Computed values

Ba3 Ga8 Pd3 [Immm, orthorhombic]; r2SCAN meta-GGA; states at the Fermi level per eV per atom of its element (Ba 5d) 0.27; states at the Fermi level per eV per atom of its element (Pd 4d) 0.12; states at the Fermi level per eV per atom of its element (Ga 4s) 0.035; states at the Fermi level per eV per atom of its element (Ga 4p) 0.24
Ti4NiInN2 [P-6m2]; r2SCAN meta-GGA; states at the Fermi level per eV per atom of its element (Ti 3d) 0.88; states at the Fermi level per eV per atom of its element (Ni 3d) 0.51; states at the Fermi level per eV per atom of its element (In 5s) 0.013; states at the Fermi level per eV per atom of its element (In 5p) 0.085; states at the Fermi level per eV per atom of its element (N 2p) 0.076
B4 Ba1 Co4 [P4_2/n, tetragonal]; r2SCAN meta-GGA; states at the Fermi level per eV per atom of its element (Ba 5d) 0.19; states at the Fermi level per eV per atom of its element (Co 3d) 0.49; states at the Fermi level per eV per atom of its element (B 2p) 0.18
ordered Mg0.5Zn0.5TiPt2 [R-3m, rhombohedral]; r2SCAN meta-GGA; states at the Fermi level per eV per atom of its element (Ti 3d) 1.18; states at the Fermi level per eV per atom of its element (Pt 5d) 0.40; states at the Fermi level per eV per atom of its element (Zn 3d) 0.006
InGa2 [Cmmm]; r2SCAN meta-GGA; states at the Fermi level per eV per atom of its element (In 5s) 0.12; states at the Fermi level per eV per atom of its element (In 5p) 0.25; states at the Fermi level per eV per atom of its element (Ga 4s) 0.11; states at the Fermi level per eV per atom of its element (Ga 4p) 0.28
Ge2 Mg2 Pt3 [R3m, rhombohedral]; r2SCAN meta-GGA; states at the Fermi level per eV per atom of its element (Pt 5d) 0.59; states at the Fermi level per eV per atom of its element (Ge 4s) 0.23; states at the Fermi level per eV per atom of its element (Ge 4p) 0.65
Ti4Nb2In3C3 [C2/c]; r2SCAN meta-GGA; states at the Fermi level per eV per atom of its element (Ti 3d) 0.76; states at the Fermi level per eV per atom of its element (Nb 4d) 0.73; states at the Fermi level per eV per atom of its element (In 5s) 0.014; states at the Fermi level per eV per atom of its element (In 5p) 0.11; states at the Fermi level per eV per atom of its element (C 2p) 0.031
In1 Mg3 Te4 [I-42m, tetragonal]; r²SCAN+rVV10; states at the Fermi level per eV per atom of its element (In 5s) 1.23; states at the Fermi level per eV per atom of its element (In 5p) 0.063; states at the Fermi level per eV per atom of its element (Te 5s) 0.028; states at the Fermi level per eV per atom of its element (Te 5p) 0.43